WSeTe, 2D sheet | PBE+D3(BJ) | a 3.396 Å | mean nearest-neighbour distance 2.608 Å | z_max − z_min of the atomic positions 3.516 Å